DFT results

2×1-reconstructed Si(001) with rebonded SB steps, otherwise H-terminated, reaction GeH3C4H9(g) → GeH2C4H9* + H* (dissociative adsorption) at two neighbouring rebonded atoms at a step's foot (bare Si and bare Si), 4.73 nm² surface cell; r2SCAN+rVV10; ZPE correction to the adsorption energy of the unreacted adsorbed state: -0.01 eV; ZPE correction to the reaction energy, separated reactants → product: 0.02 eV
α-cristobalite SiO2(101) with 4.9 single silanols per nm², reaction O-HfCl3* + H → O-HfCl2* + HCl (ligand's removal by a hydrogen atom; following O-H* + HfCl4 → O-HfCl3* + HCl; the grafted Hf is bonded to one O and one OH of the surface), 1.63 nm² cell; r2SCAN+rVV10; ZPE correction to the adsorption energy of the unreacted adsorbed state: 0.01 eV; zero-point energy correction to the reaction energy from the separated reactants to the separated products: 0.14 eV